Calculated properties

| Crystal | Symmetry | System | Theory | Remark | Result |
|---|---|---|---|---|---|
| strontium hafnate | #148 | neutral Li at an interstitial site ($\mathrm{Li_{i}}$), 30-atom cell | mBJ | - | total spin magnetic moment of the cell 1 Bohr magnetons; largest local magnetic moment (spin contribution) 0.053 Bohr magnetons |
| Mg$_{2}$La$_{3}$In | #12 | Tl substitutional on In ($\mathrm{Tl_{In}}$), 1 in 4 | r2SCAN | - | near-Fermi-level density of states (DOS, window half-width ≈ 0.4 eV) 0.922 states/eV per atom |
| cesium copper tribromide | #139 | (100) surface, 14.6 Å film | r2SCAN | - | nearest-neighbor distance averaged over all atoms 2.627 Å; z$_{max}$ − z$_{min}$ of the slab's atomic positions 14.46 Å; closest atom–atom distance 2.292 Å |
| SrGeOSe$_{2}$ | #19 | - | PBEsol | - | speed of sound (shear waves, polycrystal) 1.870 km s⁻¹; Debye characteristic temperature from elastic data 212.9 K |
| Ta$_{4}$IrCo | #124 | (101) surface, 9.8 Å film | HISS | - | near-Fermi-level density of states (DOS, window half-width ≈ 0.2 eV) 0.697 states/eV per atom |
| Sc6PAs5 | C2/m | - | LDA | doubtful: it includes the strain energy of another functional's geometry | formation energy per atom -1.50 eV/atom |
| Ti$_{7}$CuAl$_{6}$ | #10 | - | r²SCAN+rVV10 | - | near-Fermi-level density of states (DOS, window half-width ≈ 0.4 eV) 0.856 states/eV per atom |
| Mg$_{5}$Zn$_{2}$In | #69 | Cd substitutional on In ($\mathrm{Cd_{In}}$), 1 in 4 | r2SCAN | - | substitution energy E$_{sub}$ 0.12 eV |
| HfZrCN | P4mm | neutral Hf vacancy (next to 4 C and 2 N), 48-atom cell, from the pure elements | r²SCAN+SOC | doubtful: it includes the strain energy of another functional's geometry | formation energy 5.77 eV |
| WVO$_{4}$ | #31 | - | HSE12s | - | calculated E$_{gap}$ 0.00 eV |
| Cs2NpBr6 | Fm-3m | (111) surface, 6.3 Å film | HSE06 | - | E$_{vac}$ − E$_{VBM}$ 7.13 eV |
| Cu$_{8}$Sb | #139 | - | r2SCAN | - | cell length a 7.802 Å; lattice parameter c 3.754 Å |
| Pb4GeTe5 | I4 | (110) surface, 21.3 Å film | HSEsol | - | electron affinity 3.39 eV |
| L12 TaCo$_{3}$ | #221 | W substitutional on Ta ($\mathrm{W_{Ta}}$), 1 in 8 | HSE06 | - | near-Fermi-level density of states (DOS, window half-width ≈ 0.4 eV) 0.426 states/eV per atom |
| Ca$_{3}$MgO$_{12}$ | #5 | - | HSE06 | - | formation energy per atom -1.36 eV/atom |
| PdAl2 | Fm-3m | Sn substituting for Pd, 1 in 16 | r²SCAN+rVV10 | doubtful | near-Fermi-level density of states (DOS, window half-width ≈ 0.4 eV) 0.324 states/eV per atom |
| NbGe | #198 | (001) surface, 7.6 Å film | r²SCAN+SOC | - | near-Fermi-level density of states (DOS, window half-width ≈ 0.2 eV) 0.566 states/eV per atom |
| WPtNi | #107 | (100) surface, 5.4 Å film | PBEsol | - | near-Fermi-level density of states (DOS, window half-width ≈ 0.2 eV) 1.234 states/eV per atom |
| ordered GaP$_{0.125}$As$_{0.75}$Sb$_{0.125}$ | #6 | neutral vacancy on the Ga sublattice ($\mathrm{V_{Ga}}$) (site 3 of 8), 32-atom cell | PBEsol | - | calculated electronic gap between occupied and empty levels 0.000 eV |
| Pb$_{7}$S$_{2}$Se$_{2}$Te$_{3}$ | #12 | neutral vacancy on the Pb sublattice ($\mathrm{V_{Pb}}$) (site 1 of 4), 42-atom cell | HSE06 | - | calculated largest E$_{g}$ near the Fermi energy 1.056 eV; calculated electronic gap between occupied and empty levels 0.000 eV |
| Hf3P | I-4 | Ti substituting for Hf (14-fold site), 8.33% Ti | PBEsol | - | near-Fermi-level density of states (DOS, window half-width ≈ 0.4 eV) 0.733 states/eV per atom |
| BeZnGe$_{2}$As$_{4}$ | #82 | - | PBEsol | - | c$_{13}$ 49.77 GPa; c$_{33}$ 117.2 GPa; c$_{44}$ 58.30 GPa; VRH Poisson's ratio 0.235; v$_{L}$ (polycrystal) 5.089 km s⁻¹; speed of sound (shear waves, polycrystal) 2.994 km s⁻¹ |
| Ba$_{3}$W$_{2}$O$_{9}$ | #166 | Sr substitutional on Ba ($\mathrm{Sr_{Ba}}$) (site 1 of 2), 1 in 12 | LDA | doubtful: it includes the strain energy of another functional's geometry | substitution energy E$_{sub}$ -0.03 eV |
| VZn$_{3}$Ga$_{3}$ | #166 | neutral vacancy on the vanadium sublattice ($\mathrm{v_{V}}$), 28-atom cell, from the pure elements | PET-OMat-S (machine-learned potential) | - | formation energy 2.02 eV |
| SrYCuSeTe2 | Cmcm | - | HSE06 | - | median energy of optical excitations 5.115 eV |
| AgSn$_{4}$ | #125 | (101) surface, 4.4 Å film | HSE06 | doubtful: it includes the strain energy of another functional's geometry | surface energy per unit area 0.41 J m-2 |
| ZrGe$_{5}$N$_{8}$ | #82 | - | r2SCAN | doubtful | directionally averaged hole effective mass (harmonic mean) 1.122 mₑ |
| Zr$_{2}$CoS$_{4}$ | #8 | (010) surface, 5.4 Å film | HSE12s | - | largest local magnetic moment (spin contribution) 2.084 Bohr magnetons |
| CaVCrB$_{6}$ | #44 | - | HSE06 | - | V/N 9.3 Å³ per atom |
| Y$_{3}$Ag$_{3}$Al$_{7}$Ge | #8 | close pair | r2SCAN | - | near-Fermi-level density of states (DOS, window half-width ≈ 0.4 eV) 0.367 states/eV per atom; E$_{int}$ of the pair (< 0 for attraction) 0.052 eV |
| CrMnCoSi | F-43m | neutral Cr vacancy, 32-atom cell, from the pure elements | PBEsol | doubtful | formation energy 1.06 eV |
| Sc$_{2}$HfGe$_{2}$ | #127 | (100) surface, 7.1 Å film | PBEsol | - | work function φ 3.63 eV |